clean Ge(111) 2×2 surface with Ge adatoms, neutral Si atom on Ge's site, 1.66 nm² surface cell; rev-vdW-DF2//r2SCAN+rVV10 (remark: r2SCAN+rVV10 missed its lab check); segregation energy from the sixth atomic layer to an adatom's place (negative if favourable): 0.44 eV; segregation energy from the sixth atomic layer to the top atomic layer (a site that bears an adatom) (negative if favourable): 0.18 eV; segregation energy from the sixth atomic layer to the top atomic layer (a threefold site) (negative if favourable): 0.38 eV; segregation energy from the sixth atomic layer to the second atomic layer, negative if favourable: 0.01 eV; segregation energy from the 6th to the 3rd atomic layer, negative if favorable: 0.00 eV
C [Fd-3m, cubic], point defect Na<sub>C</sub>, defect density 1e20 cm-3, +1 charge state, 2 unpaired spins, electron-phonon scattering not included; r2SCAN + T-matrix and Boltzmann transport (remark: this method missed its lab check on dopants that give free carriers; leaves out scattering by the defect's spin or reorientation; rough, as its spin state depends on the k-points); drop in κ<sub>lat</sub> at T = 300 K: 76 %; additional thermal resistivity at 300 K: 1.4 m K/kW
bixbyite In<sub>2</sub>O<sub>3</sub>, point defect Fe<sub>In</sub>, lowest-energy configuration for each charge state; DD-r2SCAN (remark: not checked against measurements); relaxation volume at charge +1, Fermi level at the top of the valence band: -7.5 Å^3; charge-state +1 relaxation volume, Fermi level pinned to the conduction band edge: -1.8 Å^3
tantalum nitride Ta<sub>2</sub>N [P-3m1, trigonal], orientation-averaged, single crystal, diffuse surface scattering (p = 0); RPBE + a Boltzmann size-effect model (remark: not checked against measurements; its bulk resistivity comes from a calculation that missed its lab check); resistivity at 295 K for a film thickness of 5 nm: 28.5 μΩ-cm; resistivity at 295 K for a film thickness of 10 nm: 23.2 μΩ-cm; resistivity at 295 K for a film thickness of 20 nm: 20.5 μΩ-cm; resistivity at 295 K for a film thickness of 50 nm: 19.0 μΩ-cm
β-Ga<sub>2</sub>O<sub>3</sub>, point defect P<sub>Ga</sub>, tetrahedrally coordinated Ga site, charge state +2, free-carrier scattering neglected, defect concentration 1 × 10²⁰ cm⁻³, directionally averaged; r2SCAN + T-matrix and Boltzmann transport (remark: this method missed its lab check on dopants that give free carriers; the defect's scattering is probably a little low); lattice thermal conductivity κ<sub>L</sub> at 300 K for a boundary mean free path of 20 nm: 5.21 W/mK; lattice thermal conductivity κ<sub>L</sub> at 300 K for a boundary mean free path of 100 nm: 8.26 W/mK; lattice thermal conductivity κ<sub>L</sub> at 300 K for a boundary mean free path of 1000 nm: 12.7 W/mK
gaseous TaCl3(OtBu)⁺, singlet, cation of: (tert-butoxo)trichlorotantalum; ωB97X-D3(BJ); charge on the Ta atom from Hirshfeld population analysis (HPA): 0.81 e; Hirshfeld partial charge on each chlorine atom: 0.00 e; Hirshfeld charge on the tert-butoxide ligand: 0.20 e
InGaZnO<sub>4</sub> quenched into the amorphous state at 3 K ps⁻¹, O atom (bonded to 1 Ga and 3 Zn; 3.40 Å from the defect) at an O vacancy holding one H (charge +1; as H on metal; the missing O was bonded to 2 In and 1 Zn; nearest metals Zn at 2.1 Å, In at 2.1 Å, In at 2.1 Å, Ga at 3.0 Å and Zn at 3.5 Å); HSE06 on r2SCAN geometries (remark: such values missed their lab check; a learned potential made the glass; the sign means little, as η is near 1); C_Q (e²qQ/h) of ¹⁷O: -3.98 MHz
CaTiO<sub>3</sub> crystallized in a perovskite lattice, monodomain P-1 phase under 0% (110) epitaxial strain, pseudocubic axes chosen so that a ≤ b, 0 K, lattice vectors fixed; r2SCAN+rVV10 with PBEsol's Born charges and ε∞ (remark: this method missed its lab check; functionals disagree over twofold along one direction; r2SCAN+rVV10 overestimates undoped CaTiO3's permittivity); isotropic average of the static dielectric tensor: 445; static ε<sub>r</sub> perpendicular to the film surface: 437; static relative permittivity along the a axis: 309; static dielectric constant along b: 580; c-axis static dielectric constant: 448
amorphous SiO<sub>2</sub> (low density), one HF molecule, at one cell's limiting aperture, a ring window of 11 Si and 11 O atoms, centered 2.77 Å from the closest atom of the undeformed glass, nearest contact H–O 1.93 Å; transition-state theory on r2SCAN+rVV10 (remark: not checked against measurements; the glass is a bond-switching model; may hold only below about 10^4 Pa; one of the path's saddles is unconfirmed, so the barrier may be too low; a lower path may be missing; uncertain by an order of magnitude or more; a real film may be far more permeable); log10 of that cell's dilute-gas permeability in mol/(m s Pa) at 25 °C: -11.0
gas-phase reaction CH2CCO → CH2C + CO; CCSD(T)//PBE0-D3(BJ) (remark: not checked against measurements); 298 K enthalpy of reaction: 162.5 kJ mol⁻¹
bare (100) face of TiN, reaction MoO2Cl2 → MoO2Cl* + Cl* at a full inhibitor layer of acetylacetone (enol) (bound by Hacac → C5H7O2* + ½ H2; 3.4 per nm²), 1.78 nm² supercell; r2SCAN+rVV10 (remark: not checked against measurements); ΔE<sub>TS</sub> (vs. separated reactants): 0.13 eV; ΔE<sub>TS</sub> = E<sub>TS</sub>(with inhibitor) − E<sub>TS</sub>(without inhibitor), best site on each surface: 4.08 eV; ΔE<sub>r</sub> for forming the adsorbed products from the non-interacting reactants: -1.07 eV
aqueous-phase Si–Br bond breaking induced by the OH⁻ ion in Si(SiH<sub>3</sub>)<sub>3</sub>–Br (model cluster for halogen-etched silicon), with 3 extra water molecules treated explicitly, 1 mol L⁻¹ etchant, direct pathway involving no adduct; DLPNO-CCSD(T)/CBS//B3LYP-D4 plus ωB97M-V/SMD solvation (remark: this method missed its lab check; no saddle was found, so a constrained structure stands in for it; in ωB97M-V/SMD it lies below a neighboring minimum, so is no barrier from that side); Gibbs free energy of the transition state (Si–O formation, Si–Br cleavage and H transfer) relative to the separated reactants at 25 °C: 35.5 kJ mol⁻¹
SiH<sub>2</sub>N(CH<sub>3</sub>)<sub>2</sub>(ads) → N(CH<sub>3</sub>)<sub>2</sub>(ads) + SiH<sub>2</sub>(ads) on mixed-terminated (Ni/Si) NiSi(111); rev-vdW-DF2 (remark: this method missed its lab check); activation energy from the adsorbed reactant: 0.64 eV
hcp Ru(0001) / 3 atomic planes of N-terminated rock-salt TiN(111) / fcc Rh(111) junction, bottom-to-top order, 9:7:9 commensurate interface supercell (surface cells per layer), max. strain 1.4%, layer-to-layer twist of close-packed rows 19°, then 19°; DFT (PBEsol) (remark: the same calculation in r2SCAN missed its lab check; an idealized interface); interfacial work of adhesion between TiN and the underlying Ru: 3.59 J/m²; W<sub>a</sub> of the upper Rh/TiN interface: 2.30 J/m²
BPSG dielectric containing three boron and two phosphorus atoms per 14 silicon atoms (represented by Si<sub>28</sub>B<sub>6</sub>P<sub>4</sub>O<sub>75</sub>), one He atom; rev-vdW-DF2 on r2SCAN+rVV10 geometries (remark: not checked against measurements; the glass is a bond-switching model); incorporation energy at the lowest-energy site (relative to the isolated gas species, negative if bound, median of 5 supercells): -0.06 eV
O⁺ fragment ion production via e⁻ + CrOF<sub>3</sub> → CrF<sub>3</sub> + O⁺ + 2e⁻ in the gas phase; r2SCAN-D4//ωB97X-D3(BJ) (remark: not checked against measurements); thermochemical onset at 0 K: 18.33 eV